DFT results

Within PBEsol, Si: silicon with 1 B and 1 H added, and 3 Si removed, structure 9c27ce is found to have a net change in energy since the start of -1.61 eV.